Relaxed structures from a DFT study of an adatom of Al on free-standing monolayer GeS (puckered)

They can include metastable forms and reference structures, such as a clean host or a free molecule. Learned potentials proposed many of the starting structures, and made any amorphous part.

A slab (AlGe50S50, charge +2, net moment 1 μB), relaxed in r2SCAN+rVV10:
101
Lattice="17.6653 0 0 0 23.0312 0 0 0 19" pbc="T T F"
Ge 0.011 13.672 7.746
Ge 14.122 13.671 7.745
Ge 0.031 18.398 7.698
Ge 14.103 18.4 7.696
Ge 14.048 0.049 7.803
Ge 0.085 0.05 7.805
Ge 0.01 9.091 7.838
Ge 14.125 9.091 7.837
S 15.899 16.765 7.848
Ge 10.559 18.459 7.85
Ge 0.019 4.533 7.851
Ge 3.56 4.525 7.887
Ge 7.067 4.5 7.904
Ge 10.574 4.525 7.887
Ge 14.114 4.534 7.851
Ge 3.545 9.12 7.873
Ge 7.067 9.141 7.889
Ge 10.589 9.12 7.872
Ge 3.532 13.781 7.857
Ge 7.066 13.801 7.883
Ge 10.602 13.78 7.855
Ge 7.067 18.427 7.878
Ge 3.574 18.459 7.852
Ge 3.557 22.974 7.896
Ge 7.066 23.009 7.901
Ge 10.577 22.975 7.895
S 15.9 21.492 7.963
S 15.899 2.917 8.143
S 15.899 12.112 8.11
S 1.765 16.838 8.098
S 12.369 16.84 8.096
S 1.785 2.916 8.187
S 5.3 2.887 8.221
S 8.834 2.888 8.22
S 12.349 2.916 8.186
S 1.782 7.505 8.177
S 5.31 7.529 8.213
S 8.823 7.529 8.213
S 12.352 7.506 8.176
S 15.9 7.495 8.153
S 12.361 12.15 8.169
S 1.772 12.151 8.17
S 5.293 12.202 8.208
S 8.84 12.202 8.207
S 5.292 16.824 8.185
S 8.841 16.823 8.185
S 1.756 21.357 8.206
S 5.314 21.374 8.204
S 8.82 21.375 8.205
S 12.377 21.357 8.206
Ge 15.898 15.932 10.016
S 14.141 0.634 10.125
S 17.658 0.636 10.127
S 14.144 14.505 10.092
S 17.653 14.505 10.094
S 14.232 19.172 10.071
S 17.567 19.168 10.072
S 3.521 0.6 10.209
S 7.067 0.618 10.223
S 10.613 0.601 10.208
S 0 5.202 10.159
S 3.538 5.21 10.194
S 7.067 5.204 10.208
S 10.596 5.21 10.193
S 14.133 5.203 10.159
S 3.529 9.847 10.184
S 10.604 9.847 10.183
S 14.137 9.811 10.15
S 17.661 9.811 10.151
S 7.067 9.878 10.195
S 3.49 14.541 10.169
S 7.067 14.523 10.193
S 10.644 14.54 10.167
S 3.528 19.113 10.189
S 7.067 19.085 10.206
S 10.605 19.113 10.186
Ge 15.901 21.059 10.242
Ge 15.898 2.273 10.446
Ge 15.899 11.4 10.446
Ge 1.771 16.157 10.411
Ge 12.362 16.159 10.409
Ge 1.775 2.248 10.488
Ge 5.299 2.229 10.531
Ge 8.835 2.229 10.53
Ge 12.359 2.248 10.488
Ge 1.765 6.815 10.489
Ge 5.304 6.82 10.52
Ge 8.83 6.82 10.52
Ge 12.368 6.816 10.488
Ge 15.9 6.813 10.469
Ge 1.752 11.415 10.488
Ge 12.382 11.415 10.487
Ge 5.29 11.466 10.515
Ge 8.844 11.466 10.514
Ge 5.3 16.128 10.499
Ge 8.835 16.127 10.499
Ge 5.333 20.716 10.517
Ge 8.801 20.716 10.517
Ge 1.867 20.781 10.51
Ge 12.264 20.782 10.509
Al 15.897 18.096 11.304

A slab (AlGe50S50, charge +2, net moment 1 μB), relaxed in r2SCAN+rVV10:
101
Lattice="17.6653 0 0 0 23.0312 0 0 0 19" pbc="T T F"
Ge -0.001 18.129 7.544
Ge 0.001 0.002 7.642
Ge 10.566 -0.001 7.85
Ge 3.604 0.071 7.812
Ge 14.061 0.067 7.81
Ge 0 13.671 7.826
Ge 3.523 18.349 7.827
Ge 14.141 18.348 7.826
Ge 7.101 0.001 7.851
Ge 0 4.618 7.864
Ge 3.575 4.586 7.862
Ge 7.081 4.568 7.892
Ge 10.583 4.568 7.891
Ge 14.091 4.587 7.859
Ge 0.001 9.121 7.869
Ge 3.55 9.124 7.888
Ge 7.076 9.125 7.912
Ge 10.588 9.125 7.911
Ge 14.115 9.125 7.886
Ge 3.556 13.699 7.864
Ge 14.11 13.699 7.863
Ge 7.068 13.758 7.919
Ge 10.597 13.758 7.919
Ge 7.063 18.445 7.922
Ge 10.603 18.442 7.918
S 1.765 21.435 7.933
S 15.901 21.433 7.928
S 1.772 2.97 8.144
S 15.894 2.97 8.141
S 1.809 16.676 8.073
S 15.856 16.676 8.074
S 5.292 21.438 8.138
S 12.373 21.435 8.137
S 5.309 2.94 8.18
S 8.833 2.941 8.195
S 12.356 2.941 8.177
S 1.775 7.512 8.189
S 5.31 7.51 8.218
S 8.832 7.508 8.226
S 12.355 7.511 8.216
S 15.891 7.513 8.188
S 1.781 12.099 8.171
S 5.326 12.126 8.225
S 12.339 12.126 8.223
S 15.885 12.099 8.17
S 5.284 16.835 8.25
S 12.382 16.832 8.246
S 8.833 21.4 8.187
S 8.832 12.167 8.252
S 8.832 16.851 8.255
S -0.001 18.952 9.853
S 0 0.76 10.01
S 3.512 0.657 10.139
S 14.153 0.655 10.135
S 0 14.408 10.137
Ge 1.646 20.578 10.075
Ge 16.018 20.575 10.068
S 7.069 0.649 10.175
S 10.598 0.65 10.173
S -0.001 5.224 10.173
S 3.531 5.21 10.18
S 7.066 5.207 10.21
S 10.6 5.207 10.209
S 14.134 5.211 10.177
S 0 9.807 10.175
S 3.536 9.812 10.196
S 7.072 9.815 10.223
S 10.594 9.816 10.222
S 14.129 9.812 10.195
S 3.528 14.431 10.18
S 14.137 14.43 10.179
S 7.06 14.503 10.229
S 10.605 14.503 10.23
S 3.45 19.215 10.197
S 7.025 19.182 10.225
S 10.641 19.179 10.221
S 14.216 19.215 10.197
Ge 1.881 2.394 10.43
Ge 15.784 2.393 10.428
Ge 1.755 16.004 10.427
Ge 15.909 16.003 10.428
Ge 5.329 2.268 10.483
Ge 8.833 2.273 10.502
Ge 12.338 2.268 10.48
Ge 1.773 6.843 10.494
Ge 5.308 6.826 10.522
Ge 8.833 6.824 10.533
Ge 12.358 6.827 10.52
Ge 15.892 6.844 10.492
Ge 1.766 11.414 10.491
Ge 5.302 11.417 10.533
Ge 12.363 11.417 10.532
Ge 15.899 11.414 10.49
Ge 5.309 20.848 10.465
Ge 8.834 20.771 10.519
Ge 12.354 20.846 10.465
Ge 8.833 11.424 10.556
Ge 5.269 16.051 10.554
Ge 8.833 16.109 10.557
Ge 12.398 16.051 10.551
Al 17.658 22.017 11.456

A slab (AlGe50S50, net moment 1 μB), relaxed in r2SCAN+rVV10:
101
Lattice="17.6653 0 0 0 23.0312 0 0 0 19" pbc="T T F"
Al 1.558 19.936 7.373
Ge 10.588 4.549 8.746
Ge 7.058 4.552 8.743
Ge 17.592 0.034 8.828
Ge 3.524 4.562 8.753
Ge 14.112 4.557 8.757
Ge 17.649 4.565 8.763
Ge 0 9.164 8.767
Ge 3.534 9.178 8.765
Ge 7.071 9.187 8.763
Ge 10.606 9.177 8.762
Ge 14.137 9.162 8.762
Ge 0.01 13.769 8.806
Ge 3.539 13.79 8.82
Ge 7.084 13.82 8.846
Ge 10.623 13.778 8.812
Ge 14.157 13.775 8.804
Ge 7.012 18.27 8.793
Ge 10.582 18.359 8.832
Ge 14.135 18.437 8.845
Ge 3.394 18.477 8.836
Ge 3.54 23.028 8.794
Ge 7.051 22.957 8.764
Ge 10.576 22.96 8.782
Ge 14.114 22.963 8.805
S 8.834 7.569 9.048
S 12.367 7.555 9.047
Ge 0.12 18.405 9.01
S 5.285 2.943 9.055
S 8.82 2.941 9.05
S 12.352 2.94 9.061
S 1.753 2.954 9.07
S 15.882 2.954 9.078
S 15.9 7.548 9.056
S 1.77 7.557 9.057
S 5.303 7.571 9.054
S 1.769 12.161 9.094
S 5.314 12.187 9.093
S 8.861 12.173 9.096
S 12.393 12.169 9.097
S 15.911 12.159 9.102
S 5.324 16.642 9.116
S 1.774 16.732 9.117
S 12.395 16.797 9.137
S 15.936 16.856 9.121
S 5.253 21.364 9.079
S 8.809 21.352 9.088
S 12.349 21.361 9.119
S 15.909 21.371 9.138
S 8.845 16.735 9.152
S 1.709 21.439 9.255
S 3.534 5.259 11.049
S 7.062 5.255 11.04
S 10.589 5.254 11.043
S 7.045 0.647 11.058
S 10.573 0.648 11.075
S 3.513 0.67 11.082
S 14.111 0.663 11.094
S 17.632 0.709 11.122
S 14.118 5.255 11.054
S 17.66 5.256 11.06
S 0.004 9.834 11.074
S 10.618 9.836 11.07
S 14.143 9.83 11.071
S 3.541 9.855 11.068
S 7.079 9.862 11.067
S 3.547 14.424 11.137
S 0.008 14.466 11.114
S 10.642 14.451 11.125
S 14.163 14.472 11.107
S 3.468 19.113 11.148
S 7.019 19.062 11.087
S 10.579 19.075 11.131
S 7.112 14.391 11.173
S 14.133 19.109 11.158
Ge 5.304 6.869 11.35
Ge 8.829 6.867 11.345
Ge 12.351 6.868 11.348
S 0.029 19.102 11.28
Ge 1.756 2.306 11.38
Ge 5.301 2.272 11.361
Ge 8.811 2.26 11.356
Ge 12.332 2.267 11.369
Ge 15.846 2.311 11.393
Ge 1.767 6.867 11.356
Ge 15.886 6.863 11.358
Ge 1.768 11.45 11.385
Ge 12.381 11.442 11.389
Ge 15.904 11.436 11.394
Ge 5.312 11.468 11.383
Ge 8.856 11.463 11.382
Ge 1.803 16.031 11.436
Ge 5.343 16.039 11.399
Ge 12.391 16.071 11.429
Ge 15.917 16.081 11.417
Ge 5.288 20.69 11.396
Ge 8.786 20.665 11.397
Ge 12.331 20.699 11.431
Ge 8.855 16.031 11.451
Ge 15.88 20.729 11.46
Ge 1.764 20.682 11.627

A slab (AlGe50S50, net moment 1 μB), relaxed in r2SCAN+rVV10:
101
Lattice="17.6653 0 0 0 23.0312 0 0 0 19" pbc="T T F"
Al 17.545 20.577 7.501
Ge 0.566 0.189 8.558
Ge 7.092 4.539 8.613
Ge 10.62 4.509 8.604
Ge 14.137 4.55 8.6
Ge -0.001 4.656 8.65
Ge 14.242 22.771 8.619
Ge 3.366 23 8.604
Ge 3.576 4.652 8.654
Ge 0.001 9.183 8.679
Ge 3.545 9.18 8.677
Ge 7.086 9.179 8.666
Ge 10.603 9.175 8.664
Ge 14.126 9.184 8.67
Ge 3.523 13.773 8.71
Ge 7.055 13.792 8.716
Ge 10.592 13.8 8.721
Ge 14.132 13.786 8.727
Ge 17.662 13.775 8.735
Ge 7.026 22.892 8.655
Ge 10.62 22.897 8.671
Ge 7.058 18.396 8.773
Ge 10.586 18.358 8.768
Ge 3.542 18.45 8.82
S 8.846 2.911 8.911
S 12.396 2.905 8.895
S 5.295 2.962 8.901
S 15.936 2.977 8.88
S 12.368 7.566 8.95
Ge 14.1 18.434 8.862
S 1.785 3.092 8.98
S 1.773 7.572 8.968
S 5.318 7.576 8.963
S 8.844 7.56 8.953
S 15.896 7.579 8.963
S 1.761 12.162 9.01
S 5.29 12.172 8.997
S 8.825 12.183 8.988
S 12.363 12.184 8.997
S 15.897 12.169 9.011
Ge 17.637 18.359 9.032
S 5.275 21.31 9.019
S 8.83 21.323 9.011
S 12.375 21.284 9.038
S 1.741 16.819 9.054
S 5.277 16.795 9.071
S 8.814 16.761 9.069
S 12.357 16.762 9.089
S 15.89 16.793 9.083
S 1.73 21.117 9.095
S 15.889 21.124 9.169
S 0.081 0.706 10.842
S 7.062 0.646 10.933
S 10.622 0.631 10.946
S 14.202 0.596 10.861
S 3.494 0.679 10.865
S 7.082 5.227 10.921
S 10.618 5.207 10.907
S 14.14 5.234 10.911
S 3.565 5.293 10.964
S 17.658 5.29 10.963
S -0.002 9.845 10.99
S 3.54 9.845 10.985
S 7.075 9.86 10.971
S 10.598 9.86 10.969
S 14.124 9.856 10.979
S 7.047 14.444 11.028
S 10.579 14.427 11.037
S 14.125 14.444 11.042
S 17.662 14.447 11.047
S 3.519 14.461 11.015
S 3.536 19.053 11.146
S 7.06 19.068 11.077
S 10.575 19.062 11.072
Ge 8.847 2.245 11.218
Ge 12.428 2.204 11.19
Ge 15.927 2.244 11.161
Ge 5.302 2.254 11.193
Ge 8.859 6.816 11.24
Ge 12.368 6.823 11.237
S 14.075 18.974 11.2
Ge 1.79 2.318 11.278
Ge 1.777 6.888 11.27
Ge 5.352 6.873 11.262
Ge 15.87 6.871 11.261
Ge 1.769 11.445 11.307
Ge 15.892 11.45 11.306
Ge 5.306 11.456 11.294
Ge 8.837 11.471 11.285
Ge 12.358 11.465 11.293
S 17.657 18.994 11.319
Ge 5.308 20.714 11.326
Ge 8.82 20.689 11.331
Ge 8.819 16.044 11.356
Ge 12.339 16.042 11.371
Ge 15.884 16.035 11.383
Ge 1.76 16.052 11.357
Ge 5.294 16.06 11.354
Ge 12.342 20.659 11.369
Ge 1.752 20.631 11.476
Ge 15.851 20.592 11.499

A slab (AlGe50S50, net moment 1 μB), relaxed in r2SCAN+rVV10:
101
Lattice="17.6653 0 0 0 23.0312 0 0 0 19" pbc="T T F"
Ge 0.077 22.858 7.514
Ge 14.142 13.74 7.649
Ge 0.053 18.317 7.594
Ge 3.591 18.339 7.612
Ge 7.115 18.333 7.62
Ge 10.619 18.343 7.628
Ge 14.161 18.357 7.645
Ge 14.219 22.877 7.639
Ge 14.148 4.617 7.71
Ge 10.507 4.665 7.709
Ge 0.008 9.135 7.723
Ge 3.484 9.098 7.724
Ge 6.99 9.14 7.7
Ge 10.54 9.188 7.673
Ge 14.136 9.174 7.695
Ge 0.011 13.745 7.654
Ge 10.602 13.746 7.65
Ge 3.537 13.751 7.657
Ge 7.056 13.754 7.657
S 15.976 21.222 7.699
Ge 3.592 22.954 7.655
Ge 7.13 23.008 7.688
Ge 10.681 23.016 7.685
Ge 3.428 4.483 7.818
Ge 7 4.553 7.752
S 1.868 21.262 7.823
Ge 17.55 4.441 7.925
S 1.817 16.724 7.923
S 5.351 16.727 7.934
S 8.865 16.712 7.927
S 15.922 16.742 7.927
S 12.387 21.309 7.88
S 5.381 21.369 7.931
S 8.815 2.989 8.027
S 12.32 3.092 8.012
S 8.78 7.564 8.005
S 12.326 7.597 7.981
S 15.894 7.559 8.047
S 1.772 12.146 7.978
S 5.293 12.141 7.971
S 8.826 12.149 7.96
S 12.368 12.135 7.959
S 15.908 12.138 7.97
S 12.402 16.753 7.956
S 8.909 21.417 7.977
S 5.254 2.923 8.064
S 1.727 7.493 8.078
S 5.25 7.507 8.051
S 1.678 2.86 8.19
S 15.715 2.918 8.301
S 0.029 0.405 9.838
S 14.151 14.447 9.947
S 0.019 14.46 9.949
S 0.07 19.023 9.902
S 3.593 19.047 9.903
S 7.127 19.046 9.915
S 10.634 19.03 9.918
S 14.238 0.138 10.009
S 3.57 0.526 9.99
S 7.115 0.621 10.001
S 10.719 0.715 9.992
S 10.554 5.336 10.023
S 14.061 5.387 10.007
S 3.514 9.859 10.007
S 7.039 9.867 9.99
S 10.572 9.876 9.974
S 14.12 9.872 9.991
S 17.661 9.874 10.012
S 7.082 14.448 9.958
S 10.619 14.447 9.951
S 3.555 14.462 9.955
S 14.185 19.086 9.966
Ge 15.99 20.587 9.988
S 3.484 5.206 10.105
S 7.029 5.247 10.053
S 17.602 5.25 10.173
Ge 1.793 16.068 10.237
Ge 5.327 16.069 10.245
Ge 8.852 16.06 10.238
Ge 15.917 16.06 10.236
Ge 5.361 20.648 10.226
Ge 1.834 20.691 10.153
Ge 12.367 20.707 10.201
Ge 5.294 2.168 10.343
Ge 8.878 2.242 10.319
Ge 12.25 2.612 10.299
Ge 8.757 6.91 10.317
Ge 12.295 6.989 10.296
Ge 1.765 11.48 10.292
Ge 5.277 11.474 10.281
Ge 8.805 11.482 10.269
Ge 12.348 11.48 10.269
Ge 15.894 11.481 10.282
Ge 12.385 16.051 10.255
Ge 8.89 20.647 10.256
Ge 1.688 1.997 10.43
Ge 1.734 6.837 10.397
Ge 5.248 6.83 10.362
Ge 15.873 6.927 10.365
Ge 14.997 2.321 10.542
Al 16.11 22.758 11.486

A slab (AlGe50S50, net moment 1 μB), relaxed in r2SCAN+rVV10:
101
Lattice="17.6653 0 0 0 23.0312 0 0 0 19" pbc="T T F"
Ge 0 22.968 7.372
Ge 0 4.595 7.611
Ge 3.559 4.581 7.612
Ge 7.07 4.552 7.623
Ge 10.594 4.552 7.622
Ge 14.106 4.581 7.61
Ge 0 9.161 7.626
Ge 3.542 9.16 7.627
Ge 7.073 9.161 7.632
Ge 10.592 9.161 7.631
Ge 14.123 9.16 7.626
Ge 0 13.749 7.607
Ge 14.127 13.75 7.6
Ge 3.538 13.75 7.601
Ge 7.069 13.756 7.606
Ge 10.596 13.756 7.606
Ge 0 18.322 7.559
Ge 3.543 18.36 7.59
Ge 7.062 18.352 7.564
Ge 10.603 18.352 7.564
Ge 14.123 18.361 7.589
Ge 3.537 23.004 7.574
Ge 7.061 22.977 7.584
Ge 10.603 22.977 7.582
Ge 14.128 23.004 7.571
S 1.72 21.395 7.778
S 15.945 21.395 7.777
S 5.297 2.944 7.916
S 8.832 2.938 7.914
S 12.368 2.944 7.913
S 1.772 2.979 7.896
S 15.894 2.98 7.895
S 5.304 7.548 7.932
S 8.832 7.544 7.934
S 12.361 7.548 7.931
S 1.77 7.552 7.927
S 15.896 7.552 7.927
S 1.768 12.142 7.915
S 5.303 12.144 7.915
S 8.833 12.14 7.916
S 12.362 12.144 7.914
S 15.898 12.142 7.914
S 1.772 16.74 7.873
S 5.303 16.732 7.863
S 12.363 16.733 7.862
S 15.893 16.741 7.872
S 8.833 16.752 7.876
S 5.276 21.38 7.876
S 8.832 21.368 7.87
S 12.389 21.381 7.874
S 0 0.695 9.747
S 3.501 0.629 9.893
S 7.062 0.622 9.893
S 10.604 0.623 9.892
S 14.164 0.629 9.891
S 3.534 5.244 9.92
S 7.066 5.235 9.927
S 10.599 5.235 9.926
S 14.131 5.245 9.919
S 0 5.251 9.918
S 0 9.85 9.926
S 3.535 9.854 9.926
S 7.067 9.855 9.932
S 10.598 9.855 9.931
S 14.13 9.854 9.925
S 0 14.454 9.901
S 3.534 14.462 9.895
S 7.066 14.469 9.899
S 10.6 14.469 9.898
S 14.131 14.462 9.893
S 0 19.012 9.881
S 3.515 19.064 9.88
S 7.054 19.063 9.86
S 10.612 19.063 9.86
S 14.151 19.066 9.878
Ge 1.633 20.727 10.066
Ge 16.032 20.727 10.064
Ge 5.296 2.225 10.21
Ge 8.833 2.226 10.21
Ge 12.369 2.225 10.208
Ge 1.803 2.314 10.188
Ge 15.861 2.314 10.186
Ge 8.833 6.844 10.232
Ge 1.77 6.862 10.225
Ge 5.306 6.851 10.23
Ge 12.359 6.851 10.229
Ge 15.895 6.862 10.224
Ge 1.766 11.464 10.219
Ge 5.301 11.467 10.22
Ge 8.833 11.469 10.221
Ge 12.364 11.467 10.219
Ge 15.898 11.464 10.218
Ge 1.765 16.071 10.185
Ge 5.292 16.088 10.175
Ge 8.833 16.076 10.186
Ge 12.374 16.088 10.174
Ge 15.9 16.071 10.184
Ge 5.271 20.658 10.181
Ge 8.833 20.655 10.17
Ge 12.394 20.659 10.179
Al -0.001 22.218 11.628

A slab (AlGe50S50, charge +1), relaxed in r2SCAN+rVV10:
101
Lattice="17.6653 0 0 0 23.0312 0 0 0 19" pbc="T T F"
Ge 0.001 22.975 7.351
Ge 3.571 0.008 7.547
Ge 14.094 0.007 7.545
Ge 0.001 18.224 7.459
Ge 3.524 18.36 7.639
Ge 14.141 18.361 7.637
Ge 7.084 23.004 7.602
Ge 10.581 23.004 7.601
Ge 0.001 4.591 7.666
Ge 3.549 4.577 7.673
Ge 7.069 4.572 7.691
Ge 10.596 4.571 7.69
Ge 14.117 4.576 7.67
Ge 0.001 9.15 7.725
Ge 3.544 9.149 7.738
Ge 14.122 9.148 7.735
Ge 0 13.708 7.688
Ge 3.547 13.726 7.714
Ge 14.118 13.726 7.711
Ge 7.067 13.759 7.747
Ge 10.597 13.759 7.745
Ge 7.063 18.399 7.684
Ge 10.601 18.398 7.681
S 1.754 21.4 7.683
S 15.913 21.399 7.681
Ge 7.073 9.142 7.752
Ge 10.592 9.142 7.751
S 1.766 2.955 7.929
S 15.901 2.954 7.927
S 1.793 16.712 7.927
S 15.872 16.713 7.926
S 5.295 21.401 7.884
S 8.833 21.382 7.926
S 12.371 21.4 7.882
S 5.3 2.947 7.957
S 12.365 2.946 7.954
S 8.832 2.953 7.96
S 1.771 7.54 8.025
S 5.304 7.533 8.045
S 12.361 7.533 8.042
S 15.895 7.54 8.023
S 1.776 12.125 8.03
S 15.89 12.125 8.028
S 5.286 16.804 8.031
S 8.832 16.802 8.026
S 12.379 16.804 8.027
S 8.832 7.526 8.053
S 5.315 12.14 8.063
S 12.35 12.139 8.06
S 8.832 12.165 8.079
S 0 0.629 9.744
S -0.001 19.047 9.735
S 3.507 0.602 9.881
S 7.065 0.632 9.92
S 10.601 0.633 9.919
S 14.159 0.601 9.879
Ge 1.672 20.697 9.94
Ge 15.991 20.697 9.937
S -0.001 5.211 9.98
S 3.527 5.204 9.992
S 7.063 5.2 10.013
S 10.604 5.199 10.011
S 14.139 5.204 9.988
S 0 9.829 10.033
S 3.535 9.83 10.046
S 14.131 9.83 10.043
S 0 14.45 9.984
S 3.528 14.465 10.014
S 7.061 14.506 10.045
S 10.604 14.506 10.043
S 14.136 14.464 10.011
S 7.039 19.148 9.972
S 10.626 19.147 9.969
S 3.464 19.199 9.954
S 14.201 19.198 9.952
S 7.07 9.83 10.06
S 10.596 9.83 10.059
Ge 5.296 2.221 10.245
Ge 12.371 2.221 10.241
Ge 1.805 2.258 10.203
Ge 15.86 2.258 10.202
Ge 5.297 20.794 10.214
Ge 12.368 20.794 10.211
Ge 8.833 2.246 10.254
Ge 1.766 6.822 10.317
Ge 5.298 6.811 10.338
Ge 8.833 6.806 10.347
Ge 12.368 6.811 10.335
Ge 15.898 6.823 10.315
Ge 1.766 11.437 10.342
Ge 15.899 11.437 10.34
Ge 1.757 16.059 10.263
Ge 5.28 16.085 10.339
Ge 8.833 16.117 10.336
Ge 12.386 16.085 10.336
Ge 15.907 16.059 10.262
Ge 8.833 20.746 10.252
Ge 5.302 11.436 10.367
Ge 8.833 11.438 10.38
Ge 12.364 11.436 10.364
Al 17.661 22.141 11.649

A slab (AlGe50S50, charge +1), relaxed in r2SCAN+rVV10:
101
Lattice="17.6653 0 0 0 23.0312 0 0 0 19" pbc="T T F"
Ge 0.014 18.385 7.433
Ge 14.118 18.385 7.434
Ge 0.051 0.007 7.629
Ge 14.082 0.007 7.629
Ge 0.002 13.71 7.571
Ge 14.13 13.71 7.574
Ge 3.531 13.767 7.635
Ge 10.602 13.768 7.638
S 15.899 16.774 7.622
Ge 3.557 18.419 7.592
Ge 7.067 18.409 7.627
Ge 10.576 18.419 7.594
Ge 3.55 4.543 7.734
Ge 7.066 4.525 7.744
Ge 10.582 4.543 7.734
Ge 0.012 4.552 7.71
Ge 14.121 4.552 7.71
Ge 0.006 9.117 7.686
Ge 3.54 9.137 7.711
Ge 10.594 9.138 7.713
Ge 14.127 9.117 7.688
Ge 7.067 9.152 7.725
Ge 7.067 13.775 7.655
Ge 3.535 22.978 7.702
Ge 7.067 23.003 7.704
Ge 10.599 22.978 7.702
S 1.764 16.802 7.828
S 12.369 16.802 7.83
S 15.899 21.439 7.792
S 15.899 12.13 7.933
S 5.299 16.797 7.919
S 8.835 16.797 7.921
S 1.778 2.938 8.022
S 5.3 2.915 8.049
S 8.833 2.915 8.048
S 12.355 2.939 8.022
S 15.899 2.941 7.992
S 1.777 7.527 8.027
S 12.356 7.527 8.028
S 15.899 7.521 8.012
S 1.765 12.158 7.972
S 5.294 12.178 7.993
S 8.84 12.178 7.995
S 12.368 12.158 7.975
S 1.754 21.356 7.985
S 5.303 21.376 7.978
S 8.83 21.376 7.978
S 12.38 21.356 7.986
S 5.306 7.545 8.052
S 8.827 7.545 8.052
S 14.227 19.045 9.801
S 17.572 19.044 9.801
S 3.498 14.538 9.927
S 7.067 14.513 9.948
S 10.636 14.539 9.929
S 14.156 14.537 9.879
S 17.643 14.536 9.877
Ge 15.9 16.064 9.873
S 3.519 19.057 9.923
S 7.067 19.066 9.949
S 10.615 19.058 9.925
S 3.521 0.598 10.014
S 7.067 0.602 10.025
S 10.612 0.598 10.014
S 14.142 0.616 9.95
S 17.656 0.616 9.95
S 0 5.225 10.018
S 3.536 5.229 10.04
S 7.066 5.226 10.047
S 10.597 5.229 10.04
S 14.133 5.225 10.019
S 3.528 9.877 10.009
S 7.066 9.896 10.021
S 10.605 9.876 10.011
S 14.136 9.851 9.987
S 17.663 9.851 9.985
Ge 15.9 20.821 10.072
Ge 5.298 16.124 10.235
Ge 8.835 16.124 10.237
Ge 1.759 16.165 10.151
Ge 12.374 16.166 10.154
Ge 1.761 2.221 10.313
Ge 5.296 2.21 10.346
Ge 8.837 2.21 10.346
Ge 12.372 2.222 10.313
Ge 15.899 2.236 10.285
Ge 1.766 6.835 10.334
Ge 12.367 6.835 10.335
Ge 15.899 6.834 10.322
Ge 1.754 11.464 10.29
Ge 5.291 11.496 10.307
Ge 8.841 11.495 10.309
Ge 12.379 11.463 10.293
Ge 15.9 11.452 10.261
Ge 1.764 20.643 10.267
Ge 12.369 20.644 10.269
Ge 5.301 20.672 10.272
Ge 8.832 20.672 10.273
Ge 5.302 6.838 10.355
Ge 8.831 6.838 10.356
Al 15.899 18.129 11.567

A slab (AlGe50S50, charge +2, net moment 1 μB), relaxed in HSE06:
101
Lattice="17.7165 0 0 0 23.2662 0 0 0 19" pbc="T T F"
Ge 0.034 18.599 7.702
Ge 14.14 18.599 7.702
Ge 0.088 0.078 7.816
Ge 14.086 0.078 7.815
Ge 0.006 13.808 7.792
Ge 14.167 13.809 7.793
Ge 7.087 0.001 7.9
Ge 0.018 4.589 7.89
Ge 3.568 4.579 7.919
Ge 7.087 4.553 7.931
Ge 10.606 4.579 7.919
Ge 14.155 4.589 7.89
Ge 0.006 9.182 7.895
Ge 3.552 9.214 7.924
Ge 7.087 9.235 7.937
Ge 10.622 9.214 7.924
Ge 14.167 9.182 7.895
Ge 3.538 13.926 7.898
Ge 7.087 13.949 7.922
Ge 10.636 13.926 7.898
S 15.945 16.964 7.865
Ge 7.087 18.641 7.879
Ge 3.587 18.674 7.854
Ge 10.586 18.674 7.854
Ge 3.567 23.233 7.899
Ge 10.607 23.233 7.899
S 15.945 21.755 7.951
S 1.776 17.049 8.107
S 12.398 17.049 8.108
S 5.314 2.94 8.244
S 8.86 2.94 8.244
S 1.788 2.968 8.212
S 12.386 2.968 8.212
S 15.945 2.971 8.168
S 1.785 7.6 8.237
S 12.388 7.6 8.238
S 15.945 7.587 8.219
S 1.774 12.302 8.244
S 12.4 12.303 8.245
S 15.945 12.257 8.19
S 5.308 17.039 8.196
S 8.865 17.04 8.196
S 1.762 21.611 8.199
S 5.328 21.63 8.195
S 8.845 21.63 8.195
S 12.412 21.611 8.198
S 5.324 7.626 8.268
S 8.85 7.627 8.268
S 5.307 12.356 8.27
S 8.866 12.356 8.27
Ge 15.945 16.14 10.029
S 14.183 0.657 10.138
S 17.707 0.657 10.138
S 14.189 14.719 10.115
S 17.7 14.719 10.115
S 14.276 19.401 10.061
S 17.614 19.401 10.06
S 3.53 0.621 10.213
S 7.087 0.64 10.222
S 10.643 0.621 10.213
S 0 5.262 10.198
S 3.548 5.271 10.224
S 7.087 5.266 10.232
S 10.625 5.271 10.224
S 14.173 5.261 10.198
S 14.177 9.925 10.203
S 17.713 9.925 10.202
S 3.54 9.969 10.227
S 7.087 10.002 10.235
S 10.633 9.969 10.228
S 3.5 14.747 10.188
S 7.087 14.729 10.212
S 10.673 14.747 10.188
S 7.087 19.327 10.197
S 3.541 19.356 10.182
S 10.632 19.356 10.181
Ge 15.945 21.293 10.225
Ge 1.778 16.366 10.42
Ge 12.395 16.367 10.421
Ge 5.314 2.248 10.544
Ge 8.859 2.248 10.544
Ge 1.78 2.269 10.504
Ge 12.393 2.268 10.504
Ge 15.945 2.298 10.461
Ge 1.771 6.872 10.537
Ge 12.402 6.872 10.538
Ge 15.945 6.868 10.522
Ge 15.945 11.508 10.516
Ge 5.315 16.335 10.509
Ge 8.858 16.335 10.509
Ge 1.877 21.025 10.496
Ge 5.35 20.96 10.504
Ge 8.823 20.96 10.504
Ge 12.296 21.026 10.496
Ge 5.32 6.877 10.564
Ge 8.853 6.877 10.564
Ge 1.756 11.528 10.552
Ge 12.418 11.528 10.553
Ge 5.305 11.585 10.568
Ge 8.868 11.586 10.568
Al 15.945 18.327 11.298
